Computed values

low-cristobalite SiO₂(101) (single-silanol coverage: 4.9 nm⁻²), band of the twist of CH2 bonded to two C (mixed with the rock of CH3 bonded to C; bend of CH bonded to two C and Ru; one mode per cell) at the reacting site after the step O-H* + Ru(EtCp)(dmpd) → O-Ru(EtCp)* + Hdmpd (dmpd = 2,4-dimethylpentadienyl), 1.6 nm² cell
functional: DFT (PBEsol)
remark: not checked against measurements; the product may have lower forms; rough, from few k-points
total in-plane IR intensity per cell (both components added): 3.0 km/mol

pristine Si(001)(2×1), band of the bend of GeH bonded to three Si (2 modes per cell) at the reacting site after the step SiH3CH3(g) → SiH2CH3* + H* (at neighbouring atoms of two dimers in one row (bare Ge and bare Ge)), 2.4 nm² cell
functional: r²SCAN+rVV10
remark: not checked against measurements; this method's intensities are noisy on Si and Ge, and weak ones by twofold or more; the product may have lower forms
infrared band strength per cell for out-of-plane polarisation: 0.0 km/mol